First-principles data

r2SCAN gives monoclinic La$_{3}$Ag$_{2}$Ga$_{4}$ (C2/m, no. 12) a separation of the closest pair of atoms of 2.638 Å.